According to PBEsol, the band of the in-plane vibration of H bonded to three Rh (8 modes per cell) at the reacting site after the step SiH3* → SiH2* + H* (earlier: SiH4 dissociates at its bond to H) on pristine Rh(111) slab (1.0 nm² surface cell) (remark: not checked against measurements; two H had left the Si atom beforehand, which the equation doesn't show; the product may have lower forms) has an IR intensity per cell with the field normal to the surface of 0.7 km/mol.

At the r2SCAN on r2SCAN+rVV10 geometries level, one Ar atom in hydrogenated silicon-rich silicon nitride (SRN, a-SiN:H, H atomic fraction 13%) represented by Si52N56H16 (at the minimum-energy site of one simulation cell, centre 2.57 Å from the closest atom of the guest-free glass, closest contact Ar···H = 2.66 Å) (remark: not checked against measurements; the glass is a bond-switching model) shows an E(host + dissolved gas) − E(host) − E(free gas) of 0.06 eV.

According to HSE06 on r2SCAN+rVV10 geometries, polar orthorhombic (Pca21) Hf0.5Zr0.5O2 with Sr on 6.25% of the cation sites and W on 6.25% of the cation sites (stress-free, one quasi-random Hf14Zr14Sr2W2O64 cell, lowest unconstrained path found for polarization reversal in 32 formula units) (remark: not checked against measurements) has an energy barrier to polarisation reversal, ΔEb of 3.6 meV per formula unit.

According to G0W0@ωB97X-D3(BJ)//ωB97X-D3(BJ), gaseous ZnEt(SiMe3) (name: ethyl(trimethylsilyl)zinc) has an ionisation energy of occupied level 1, counted from the highest, degenerate levels grouped of 8.2 eV.

At the LC-ωPBE-D3(BJ)/SMD//B3LYP-D4 level, the aqueous cleavage of the Si-Ge bond of SiH2(OH)-GeH3 (a cluster model of SiGe) by HF2⁻ with NH4⁺ (3 further explicit waters, etchant at 1 mol/L, its parts already together, associative path) (remark: this method missed its lab check; the change with temperature is unreliable; ωB97M-V's barriers for Ge and SiGe are far above those from measured etch rates) shows a decadic logarithm of the Eyring–Polanyi rate per bond in s⁻¹ at 80 °C with the pre-formed etchant complex at 1 mol dm⁻³ of 1.2.

At the harmonic transition-state theory on optB88-vdW//rev-vdW-DF2 level, the surface step SiH3N(CH3)2* → N(CH3)2* + SiH3* on Si-terminated tetragonal WSi2(112) with a preadsorbed CO coverage of 9.6 nm⁻² (supercell area of 1.24 nm²) (remark: the same calculation in rev-vdW-DF2 missed its lab check on clean surfaces' barriers; the surface itself rearranges; the layer rearranges into a lower form than its reference; an adsorbed state may be short-lived; the layer has a lower arrangement that the search missed; counts from the reactant's rearranged layer; the top may be too high, as its layer is in a higher form than the reactant's; the search may have missed a lower arrangement of the layer; may include a further rebuilding of the surface; the layer is metastable; may be too fast, as any rise to the separated fragments isn't counted) shows a decadic logarithm of the forward rate coefficient in s⁻¹ at 200 °C of -1.2, a decadic logarithm of the forward rate coefficient in s⁻¹ at 300 °C of 0.9 and a decadic logarithm of the forward rate coefficient in s⁻¹ at 400 °C of 2.5.

According to HSE06, a vacancy–Zn defect pair (VO–ZnAl) in alpha-Al2O3 (charge +2, spin 1/2, about C1 symmetry, nucleus: O with 4 Al at 1.86 to 1.98 Å, 2.69 Å from the atom with the most spin, mean of 2 alike) has a ¹⁷O principal hyperfine coupling constant (smallest in magnitude) of 1.29 MHz, a ¹⁷O HFC principal value Aii (second largest in magnitude) of 1.31 MHz, an oxygen-17 hyperfine interaction tensor eigenvalue farthest from zero of -11.1 MHz and an A_iso^core(¹⁷O) of 3.38 MHz.

At the r²SCAN level, S diffusion along the Σ9 (221)[1-10] symmetric tilt grain boundary in fcc Ir (remark: this method missed its lab check) shows an Em of the S–vacancy complex on Ir sites, ∥ [1-10] of 2.00 eV, an Em of the S–vacancy complex on Ir sites, ∥ [11-4] of 2.06 eV, a S interstitial/interstitialcy migration energy, [1-10] direction of 0.80 eV and a S interstitial/interstitialcy migration energy, [11-4] direction of 3.39 eV.

According to DD-PBE0 on HSE06 geometries, a Zn–F defect pair (ZnSn–FO) in rutile SnO2 [P4_2/mnm] (charge 0, spin 1/2, about Cs symmetry, nucleus: Zn with 4 O at 1.97 to 2.08 Å, part of the defect, 2.3 Å from the atom with the most spin) (remark: the isotropic part lacks core polarization) has a ⁶⁷Zn isotropic hyperfine interaction A_iso of -4.58 MHz and a ⁶⁷Zn anisotropic hyperfine constant b (A∥ = a + 2b) of 0.19 MHz.

At the harmonic transition-state theory on rev-vdW-DF2 level, Al(CH3)2Cl2* → Al(CH3)2Cl* + Cl* on Al/Ru-terminated RuAl(110) (remark: this method missed its lab check on barriers; no saddle was found on the path; further bonds break past the saddle) shows a log10 kb (s⁻¹ per site, unit coverages) at 300 °C of 10.6.

According to r²SCAN, a Zn atom (bonded to 4 O; 1.96 Å from the defect) at an O vacancy with one H 3.9 Å away (charge +1; as H on metal; the missing O was bonded to 1 In and 3 Zn; the metals nearest to the vacant site are Zn at 2.0 Å, Zn at 2.1 Å, Zn at 2.4 Å, In at 2.5 Å and In at 3.0 Å) in amorphous 3:1:1 indium-gallium-zinc oxide (remark: not checked against measurements; a learned potential made the glass; without the cell's charged background, about 0.2 eV higher per unit of positive charge; with the core hole its sign may differ) has an initial-state Zn 1s binding energy relative to the average for zinc in the defect-free film of 0.23 eV and an initial-state ΔBE(Zn 1s) vs. the same atom without the defect of 0.41 eV.

According to PBEsol + non-self-consistent spin-orbit coupling on rescaled r2SCAN geometries, an unsupported 1.69-nm-thick nanosheet with (111) faces, made of HfN [Fm-3m] (13-atomic-layer slab, Hf termination on both surfaces, 300 K, current ∥ [1-21]) (remark: not checked against measurements; functionals differ widely on its moments) has a ballistic electrical conductance per unit width with a rigid -0.2 eV shift of the Fermi level of 15.1 G₀/nm, a ballistic electrical conductance per unit width with a rigid -0.1 eV shift of the Fermi level of 16.3 G₀/nm, a ballistic electrical conductance per unit width with a rigid +0.1 eV shift of the Fermi level of 17.5 G₀/nm and a ballistic electrical conductance per unit width with a rigid +0.2 eV shift of the Fermi level of 15.6 G₀/nm.

According to TASK, a Ga-site vacancy close to the interface of SiO2 on the polar GaN faces (in GaN, 5.9 Å from interface 1 (GaN (0001), Ga face, against SiO2), 4 N neighbours) (remark: one site in one model; the defect moves or rebonds away from this site; not converged with the cell's size; an unsure charge correction; the same calculation in HSE06 missed its lab check) has a U_eff (q = +3) of 0.98 eV.

At the PBEsol with a finer k-mesh on r2SCAN+rVV10 geometries level, a shorted capacitor of polar (Pca21) ZrO2 (001) between Ti-ended TiN(111) electrodes (8 cation planes thick, rock-salt TiN strained to fit the film, abrupt single-domain model, polarization counted from cubic fluorite, with 1/2 O removed and 1/2 N added for each outermost cation at its top interface, at the bottom electrode) (remark: the same calculation in r2SCAN+rVV10 missed its lab check; a band edge is near the Fermi level in r2SCAN+rVV10, so carriers may spill into the film; electrons in the film probably pin an interface's barrier; includes any change in the interface's bonding) shows a ΔΦB for electrons (P away from electrode − P toward electrode) of 0.49 eV.

According to LAK on r2SCAN geometries, an O atom (bonded to 4 In; 2.50 Å from the defect) at interstitial H (charge -1; as H on metal; nearest metals Zn at 1.8 Å, In at 1.9 Å, In at 2.9 Å, In at 3.3 Å and In at 3.4 Å) in amorphous In-Ga-Zn oxide (In:Ga:Zn = 10:1:1) (remark: such values missed their lab check; a learned potential made the glass; the structure isn't a minimum in HSE06; usually not the lowest form at this charge; the sign means little, as η is near 1) has a nuclear quadrupole coupling constant C_Q of ¹⁷O of 1.92 MHz.

At the LAK ΔSCF on r2SCAN geometries level, an O atom (neighbours Ga at 1.88 Å (which has 4 O), Ga at 1.91 Å (4 O), Zn at 1.93 Å (3 O); 2.98 Å from the defect) at an O vacancy (charge +2; the missing O was bonded to 2 Ga and 1 Zn; nearest metals Zn at 2.6 Å, Zn at 3.0 Å, Ga at 3.1 Å, Ga at 3.2 Å and Ga at 3.6 Å) in amorphous GaZnO_x (Ga/Zn = 2/1) (remark: not checked against measurements; a learned potential made the glass; without the cell's charged background, about 0.2 eV higher per unit of positive charge) shows an O 1s core-level shift (CLS) from the mean O binding energy in the pristine film of 0.87 eV.

At the HSE06 level, interstitial As (As_{i}) in InAlP2 [P-4m2] shows a shortest As–P bond length, q = +3 of 2.40 Å, a shortest As–P bond length, q = +1 of 2.31 Å, a shortest As–P bond length, q = 0 of 2.27 Å and a shortest As–Al bond length, q = -1 of 2.32 Å.

According to HSE06 at r2SCAN's lattice, a Li–Fe defect pair (LiGa–FeGa) in wurtzite GaN (charge -2, Cs symmetry, local vibrational mode: the 2nd highest of 9, mostly of atoms other than the defect's Li) (remark: may lie within the host's longitudinal optical band) has a harm. freq. of 755 cm-1.

According to r²SCAN, Sc on Ti's site in Ti3SiC2 [P63/mmc] (the lowest of the inequivalent sites) (remark: not checked against measurements) has a Sc impurity formation energy, referenced to bulk Sc and bulk Ti of 0.55 eV.

At the r2SCAN ΔSCF on r2SCAN+rVV10 geometries level, an O atom (bonded to C, and to Hf of the surface) of intact adsorbed CoCp(CO)2 on surface-fluorinated (-111)-oriented monoclinic HfO2 (fluorine areal density 18.3 nm⁻²) (adsorbate coverage of 0.76 per nm²) (remark: not checked against measurements; the surface is metastable, as it has a lower form; a bond of the surface opens) shows a core-level O 1s binding-energy shift (relative to O bonded to C in gaseous CoCp(CO)2) of 0.58 eV, an initial-state part of the O 1s shift (relative to O bonded to C in gaseous CoCp(CO)2) of 1.74 eV and a final-state (screening) part of the O 1s shift (relative to O bonded to C in gaseous CoCp(CO)2) of -1.16 eV.

According to transition-state theory with Eckart tunneling on PW6B95-D3(BJ)//ωB97X-D3(BJ), vapor-phase GeH2 insertion into a bond of SiCl(CH3)3 producing CH3Si(CH3)2GeH2Cl (remark: the same calculation in ωB97M-V missed its lab check on rates; may be far slower at low pressure) has a log₁₀ of the second-order rate constant (cm³ molecule⁻¹ s⁻¹) in the infinite-pressure limit at 100 °C of -16.3, a log₁₀ of the second-order rate constant (cm³ molecule⁻¹ s⁻¹) in the infinite-pressure limit at 200 °C of -15.9, a log₁₀ of the second-order rate constant (cm³ molecule⁻¹ s⁻¹) in the infinite-pressure limit at 300 °C of -15.6 and a log₁₀ of the second-order rate constant (cm³ molecule⁻¹ s⁻¹) in the infinite-pressure limit at 400 °C of -15.3.

According to RPBE//r2SCAN+rVV10, the reaction HfH* + F* + H2(g) → HfH2* + HF(g) at a top Hf atom (originally bonded to 6 F) on (-111) HfF4 surface (1.78 nm² supercell) (remark: not checked against measurements) has a reaction energy of ligand uptake of 2.03 eV.

At the LAK on r2SCAN geometries level, an O atom (bonded to 2 In and 2 Zn; 3.99 Å from the defect) at interstitial H (charge +1; as a hydroxyl; nearest metals Zn at 2.5 Å, Zn at 2.5 Å, Zn at 2.7 Å, Zn at 2.7 Å and In at 2.8 Å) in amorphous InZnO_x (In/Zn = 1/2) (remark: such values missed their lab check; a learned potential made the glass) shows a nuclear quadrupole coupling constant C_Q of ¹⁷O of 2.42 MHz.

According to PBEsol, a single Sb adatom on clean InP(110) (remark: not checked against measurements) has an adatom adsorption energy E_ads (gas-phase atom as zero, negative if bound) of -2.249 eV.